Simulation summary

CoGa2Ir2MgTi2 in P-4m2, No. 115
functional: r²SCAN
Ti–Co nearest-neighbor distance: 2.60 angstrom
Ti–Ir nearest-neighbor distance: 2.60 angstrom
Co–Ga nearest-neighbor distance: 2.62 angstrom
Ir–Ga nearest-neighbor distance: 2.62 angstrom
Mg–Ga nearest-neighbor distance: 2.68 angstrom

BaBr2P2Sr3 in Cm, No. 8
functional: r²SCAN+rVV10
Sr–P nearest-neighbor distance: 3.00 angstrom
Ba–P nearest-neighbor distance: 3.12 angstrom
Sr–Br nearest-neighbor distance: 3.28 angstrom